Simulation summary

r²SCAN gives Ti$_{6}$GeN (R-3m) a formation energy per atom of -0.71 eV per atom.
r²SCAN gives YBiRu2O7 (Imma) a formation energy per atom of -1.84 eV per atom.